compound & system & method & remark & result \\
\hline
the reaction NH3* + I* → NH2* + HI* on Mo/N-terminated β-Mo2N(001) & - & harmonic transition-state theory on RPBE//rev-vdW-DF2 & - & lg(k_rev/s⁻¹) at 300 °C, site-normalised, unit coverages 11.8 \\
loss of one H atom from adsorbed AlHF to the Ir(111) surface, leaving AlF* and H* & - & harmonic transition-state theory on RPBE//rev-vdW-DF2 & no saddle was found on the path & lg(k_rev/s⁻¹) at 300 °C, site-normalised, unit coverages 12.5 \\
cleavage of HF* to F* + H* on Mo(110) with a preadsorbed O adlayer of areal density 10.7 nm⁻² & in-plane cell area 1.12 nm² & harmonic transition-state theory on optB88-vdW//rev-vdW-DF2 & the same calculation in rev-vdW-DF2 missed its lab check on clean surfaces' barriers; the layer rearranges into a lower form than its reference; the layer has a lower arrangement that the search missed & lg(k_rev/s⁻¹) at 300 °C, site-normalised, unit coverages -3.3 \\
elementary step SiH₂(CH₃)₂* + * → SiH₂CH₃* + CH₃* on Ru(0001) & - & harmonic transition-state theory on RPBE//rev-vdW-DF2 & a bond is so stretched that an adsorbate may be little more than its pieces; it probably has a faster way to split; only an estimate, as no saddle converged; a reactant or product has no intact minimum & lg(k_rev/s⁻¹) at 300 °C, site-normalised, unit coverages 4.8 \\
dissociation of adsorbed CHNH₂ into CHNH* and H* on Si-terminated t-WSi₂(112) (tetragonal) & - & harmonic transition-state theory on RPBE//rev-vdW-DF2 & - & lg(k_rev/s⁻¹) at 300 °C, site-normalised, unit coverages 4.5 \\
reaction CoH(tmeda)Cl* → Co(tmeda)Cl* + H* on Al/Co-terminated CoAl(110) & tmeda: tetramethylethylenediamine & harmonic transition-state theory on RPBE//rev-vdW-DF2 & - & lg(k_rev/s⁻¹) at 300 °C, site-normalised, unit coverages 10.3 \\
CoH(PF₃)₄* → CoH(PF₃)₃* + PF₃* on Co/Si-terminated CoSi(100) & - & harmonic transition-state theory on RPBE//rev-vdW-DF2 & only an estimate, as no saddle converged & lg(k_rev/s⁻¹) at 300 °C, site-normalised, unit coverages -14.9; log10 of the reaction probability per incident gas molecule at 300 °C -20.5 \\
Mo(CO)₆(ads) → Mo(CO)₅(ads) + CO(ads) on Mo₃Si(110) with Si termination & - & harmonic transition-state theory on r²SCAN+rVV10//rev-vdW-DF2 & the same calculation in rev-vdW-DF2 missed its lab check on barriers; a bond is so stretched that an adsorbate may be little more than its pieces & lg(k_rev/s⁻¹) at 300 °C, site-normalised, unit coverages -12.7 \\
the reaction RhCp(CO)2* + O* → Rh(cyclo[CCHCHCHCH])(CO)2* + OH* on Rh(211) & - & harmonic transition-state theory on r²SCAN+rVV10//rev-vdW-DF2 & the same calculation in rev-vdW-DF2 missed its lab check on barriers; the barrier may be far too high, as the path may not begin at the reactant's lowest pose; the slab's lower magnetic state isn't used & lg(k_rev/s⁻¹) at 300 °C, site-normalised, unit coverages 0.1 \\
reaction cyclo[CH(Si)CHCHCHCH]* → (Cp)* + Si* on Ni-terminated δ-Ni2Si(100) (axes b < a < c) & - & harmonic transition-state theory on RPBE//rev-vdW-DF2 & the surface itself rearranges & lg(k_rev/s⁻¹) at 300 °C, site-normalised, unit coverages 8.7 \\
Ti–Br bond scission of TiBr* to Ti* + Br* over the Al termination of Al₃Ti(110) & - & harmonic transition-state theory on RPBE//rev-vdW-DF2 & the saddle has no imaginary mode on a rigid slab; the program warned about an electronic state & lg(k_rev/s⁻¹) at 300 °C, site-normalised, unit coverages 9.7 \\
the reaction AlH(CH3)2* → Al(CH3)2* + H* on Al-terminated θ-CuAl2(001) precovered with 2.2 acac per nm² & 1.83 nm² cell, acac: acetylacetonate & harmonic transition-state theory on RPBE//rev-vdW-DF2 & the surface itself rearranges; the layer has a lower arrangement that the search missed; counts from the reactant's rearranged layer & lg(k_rev/s⁻¹) at 300 °C, site-normalised, unit coverages 13.1 \\
SiHCH₂CHCH₂* → CH₂CHCH₂* + SiH* on Ni/Si-terminated NiSi(111) & - & harmonic transition-state theory on r²SCAN+rVV10//rev-vdW-DF2 & the same calculation in rev-vdW-DF2 missed its lab check on barriers & lg(k_rev/s⁻¹) at 300 °C, site-normalised, unit coverages -3.4 \\
reaction Al(CH3CH(CH2)CH3)2(CH3O)* → Al(CH3CH(CH2)CH3)2* + CH3O* on Al-terminated Al3Ta(110) & - & harmonic transition-state theory on r²SCAN+rVV10//rev-vdW-DF2 & the same calculation in rev-vdW-DF2 missed its lab check on barriers & lg(k_rev/s⁻¹) at 300 °C, site-normalised, unit coverages 10.1; log10 of the reaction probability per incident gas molecule at 300 °C 0.0 \\
Pt(CH₃)₂* ⟶ Pt(CH₂)(CH₃)* + H* at the Si-terminated (011) facet of PtSi (lattice constants b < a < c) & - & harmonic transition-state theory on optB88-vdW//rev-vdW-DF2 & the same calculation in rev-vdW-DF2 missed its lab check on barriers & lg(k_rev/s⁻¹) at 300 °C, site-normalised, unit coverages -0.9 \\
TiBr₄* + AlH₂* ⟶ AlH₂Br* + TiBr₃* step at the Al-terminated γ-TiAl (110) slab & - & harmonic transition-state theory on r²SCAN+rVV10//rev-vdW-DF2 & the same calculation in rev-vdW-DF2 missed its lab check on barriers; a bond is so stretched that an adsorbate may be little more than its pieces; the energy of spin polarization is rev-vdW-DF2's; the slab's lower magnetic state isn't used & lg(k_rev/s⁻¹) at 300 °C, site-normalised, unit coverages 8.9 \\
cleavage of adsorbed SiHOCH(CH₃)₂ into adsorbed SiOCH(CH₃)₂ and one H adatom on the Si-terminated (021) face of TiSi₂ in the C49 structure (lattice constants ordered a < c < b) & - & harmonic transition-state theory on r²SCAN+rVV10//rev-vdW-DF2 & the same calculation in rev-vdW-DF2 missed its lab check on barriers & lg(k_rev/s⁻¹) at 300 °C, site-normalised, unit coverages 5.3 \\
the reaction MoOCl4* → MoCl4* + O* on Si-terminated Mo5Si3(110) & - & harmonic transition-state theory on RPBE//rev-vdW-DF2 & a bond is so stretched that an adsorbate may be little more than its pieces; it probably has a faster way to split; further bonds break past the saddle & lg(k_rev/s⁻¹) at 300 °C, site-normalised, unit coverages 1.1 \\
reaction cyclo[CCHCHCHCH]* → cyclo[CCCHCHCH]* + H* on Al/Sc-terminated Al3Sc(111) precovered with 13.8 Al per nm² & in-plane cell area 1.16 nm² & harmonic transition-state theory on rev-vdW-DF2 & this method missed its lab check on clean surfaces' barriers; the surface itself rearranges; an adsorbed state may be short-lived & lg(k_rev/s⁻¹) at 300 °C, site-normalised, unit coverages 6.8 \\
reaction RuO4* → RuO3* + O* on Al-terminated RuAl(100) precovered with 16.7 O per nm² & in-plane cell area 1.07 nm² & harmonic transition-state theory on rev-vdW-DF2 & this method missed its lab check on clean surfaces' barriers; the surface itself rearranges; the layer rearranges into a lower form than its reference; an adsorbed state may be short-lived; the layer has a lower arrangement that the search missed; may be too fast, as any rise to the separated fragments isn't counted; a reactant or product has no intact minimum & lg(k_rev/s⁻¹) at 300 °C, site-normalised, unit coverages -8.2 \\
bond scission in SiH₂Cl* yielding SiHCl* + H* on hexagonal MoSi₂(101̄1) terminated by Si atoms & - & harmonic transition-state theory on r²SCAN+rVV10//rev-vdW-DF2 & the same calculation in rev-vdW-DF2 missed its lab check on barriers; no saddle, as the path falls straight to the products & lg(k_rev/s⁻¹) at 300 °C, site-normalised, unit coverages 7.1 \\
reaction SiHF₃* → SiHF₂* + F* on Ru/Si-terminated CsCl-type RuSi(110) & - & harmonic transition-state theory on r²SCAN+rVV10//rev-vdW-DF2 & the same calculation in rev-vdW-DF2 missed its lab check on barriers; the barrier may be too low, as DFT didn't follow the whole path; it probably has a faster way to split; DFT didn't follow the whole path & lg(k_rev/s⁻¹) at 300 °C, site-normalised, unit coverages -0.9; log10 of the reaction probability per incident gas molecule at 300 °C -10.3 \\
loss of one H atom from adsorbed AlH₂ to the Pt(111) surface, leaving AlH* and H* & - & harmonic transition-state theory on RPBE//rev-vdW-DF2 & - & lg(k_rev/s⁻¹) at 300 °C, site-normalised, unit coverages 7.4 \\
CH₃C(CH₂)(CH₃)N ligand transfer from adsorbed W(CH₃C(CH₂)(CH₃)N)((CH₃)₃CN) to the W(110) surface leaving adsorbed W((CH₃)₃CN) & - & harmonic transition-state theory on RPBE//rev-vdW-DF2 & a bond is so stretched that an adsorbate may be little more than its pieces; a ligand is bound by another atom than usual & lg(k_rev/s⁻¹) at 300 °C, site-normalised, unit coverages 7.3 \\
Ti(NH₂)(HI)I₃* → Ti(NH₂)I₃* + HI* on N/Ti-terminated TiN(100) & - & harmonic transition-state theory on rev-vdW-DF2 & this method missed its lab check on barriers; the path may rise further; only an estimate, as no saddle converged & lg(k_rev/s⁻¹) at 300 °C, site-normalised, unit coverages 1.5 \\
cyclo[CH(SiI₃)CHCHCHCH](ads) → cyclo[CH(SiI₂)CHCHCHCH](ads) + I(ads) over Si-terminated NbSi₂ (101̄2) & - & harmonic transition-state theory on optB88-vdW//rev-vdW-DF2 & the same calculation in rev-vdW-DF2 missed its lab check on barriers; a bond is so stretched that an adsorbate may be little more than its pieces; the surface itself rearranges; the barrier may be too low, as DFT didn't follow the whole path & lg(k_rev/s⁻¹) at 300 °C, site-normalised, unit coverages -4.6 \\
the reaction H2O* + O* → 2 OH* on Co(0001) & - & harmonic transition-state theory on optB88-vdW//rev-vdW-DF2 & the same calculation in rev-vdW-DF2 missed its lab check on barriers & lg(k_rev/s⁻¹) at 300 °C, site-normalised, unit coverages 8.2 \\
the reaction SiCl2SiCl3* → SiCl3* + SiCl2* on Sc/Si-terminated ScSi(010) (axes c < a < b) & - & harmonic transition-state theory on RPBE//rev-vdW-DF2 & the program warned about an electronic state; only an estimate, as no saddle converged; further bonds break past the saddle & lg(k_rev/s⁻¹) at 300 °C, site-normalised, unit coverages 2.1 \\
elementary step Al(CH₃)₂Cl* + IrF₆* → Al(CH₃)₂ClF* + IrF₅* on Al/Ir-terminated IrAl(110) & - & harmonic transition-state theory on rev-vdW-DF2 & this method missed its lab check on barriers; further bonds break past the saddle & lg(k_rev/s⁻¹) at 300 °C, site-normalised, unit coverages -10.8 \\
reaction Ta((CH3)3CN)(N(CH3)2)2(NH2)* + H* → Ta((CH3)3CN)(N(CH3)2)(NH2)* + HN(CH3)2* on N-terminated ε-TaN(10-11) & - & harmonic transition-state theory on RPBE//rev-vdW-DF2 & - & lg(k_rev/s⁻¹) at 300 °C, site-normalised, unit coverages -6.0 \\
the reaction CH3C(CH3)O* + O* → CH3C(CH2)O* + OH* on Cu(111) & - & harmonic transition-state theory on r²SCAN+rVV10//rev-vdW-DF2 & the same calculation in rev-vdW-DF2 missed its lab check on barriers & lg(k_rev/s⁻¹) at 300 °C, site-normalised, unit coverages 8.5 \\
SiH₃OC(CH₃)(CHC(CH₃)(O))(ads) → SiH₂OC(CH₃)(CHC(CH₃)(O))(ads) + H(ads) on CoSi₂(111) (Si-terminated) & - & harmonic transition-state theory on r²SCAN+rVV10//rev-vdW-DF2 & the same calculation in rev-vdW-DF2 missed its lab check on barriers; the saddle is mainly another motion than the bond's breaking & lg(k_rev/s⁻¹) at 300 °C, site-normalised, unit coverages -1.7; log10 of the reaction probability per incident gas molecule at 300 °C 0.0 \\